DFT results

Formula & Case & Functional & Remark & ΔE_mix vs. isostructural 2D SnGeSe2 and 2D SnPbSe2 [meV per atom] \\
\hline
Sn4PbGe3Se8 & two-dimensional crystal & DFT-PBE & - & -1.154 \\
Sn4Pb3GeSe8 & two-dimensional crystal & DFT (LDA) & doubtful & -2.942 \\